Simulation summary

cubic AgCl(100)/cubic AgBr(100) heterojunction
functional: r2SCAN+rVV10 with HSE06 band edges
valence offset (film less substrate): -0.129 eV
conduction offset (film less substrate): 0.286 eV

cubic PbS(111)/α-Zn2SiO4(21-31) heterojunction
functional: r2SCAN+rVV10 with HSE06 band edges
valence offset (film less substrate): 3.09 eV
conduction offset (film less substrate): -1.32 eV

trigonal MgBr2(0001)/rhombohedral KPrO2(0001) heterojunction
functional: r2SCAN+rVV10 with HSE06 band edges
remark: 4f levels left out
valence offset (film less substrate): -4.88 eV
conduction offset (film less substrate): -4.44 eV

trigonal MgCl2(0001)/chalcopyrite AgGaTe2(101) heterojunction
functional: r2SCAN+rVV10 with HSE06 band edges
valence offset (film less substrate): -3.92 eV
conduction offset (film less substrate): 2.03 eV

cubic LiBr(100)/cubic GaAs(100) heterojunction, lattice match 2
functional: r2SCAN+rVV10 with HSE06 band edges
valence offset (film less substrate): -2.70 eV
conduction offset (film less substrate): 2.12 eV

HfO2(010) [Pbca]/cubic BaSe(100) heterojunction
functional: r2SCAN+rVV10 with HSE06 band edges
valence offset (film less substrate): -2.48 eV
conduction offset (film less substrate): 0.863 eV

cubic KMgF3(100)/orthorhombic La2TiO5(100) heterojunction, lattice match 2
functional: r2SCAN+rVV10 with HSE06 band edges
valence offset (film less substrate): -3.19 eV
conduction offset (film less substrate): 1.51 eV

cubic InP(110)/ferroelectric orthorhombic HfO2(110) heterojunction
functional: r2SCAN+rVV10 with HSE06 band edges
valence offset (film less substrate): 2.63 eV
conduction offset (film less substrate): -2.03 eV